Calculated properties

Within HSE06 on r2SCAN geometries, an O atom (of a hydroxyl; neighbours In at 2.14 Å (which has 4 O), In at 2.20 Å (5 O), In at 2.58 Å (6 O); H at 1.002 Å; 1.0 Å from the defect) at an O vacancy holding two H (charge +2; as one H on metal and a hydroxyl; the missing O was bonded to 3 In; nearest metals In at 1.9 Å, In at 2.2 Å, In at 2.7 Å, In at 3.1 Å and In at 3.3 Å) in In-Zn-O in the amorphous phase (In:Zn at. ratio 5:1) (remark: such values missed their lab check; a learned potential made the glass) is found to have a quadrupole coupling C_Q of ¹⁷O of -3.74 MHz and a field-gradient asymmetry η of 0.55.
Within LAK on r2SCAN geometries, an O atom (bonded to 2 In, 1 Ga and 1 Zn; 3.42 Å from the defect) at an O vacancy (charge 0; the missing O was bonded to 2 In, 1 Ga and 1 Zn; nearest metals In at 1.7 Å, Ga at 1.8 Å, Zn at 2.2 Å, In at 2.4 Å and In at 3.4 Å) in amorphous In-Ga-Zn-O (In:Ga:Zn = 3:2:1) (remark: such values missed their lab check; a learned potential made the glass) is found to have a quadrupole coupling C_Q of ¹⁷O of 1.37 MHz.